Calculated properties

TaWC2, (11-20) film, about 7 Å thick, with Ti for the outermost Ta / HISS (remark: doubtful) / electron work function: 4.5 eV
tetragonal PdIn2 (100) [No. 140], 13.1-Å-thick slab / HSE06 hybrid DFT / electron work function: 3.7 eV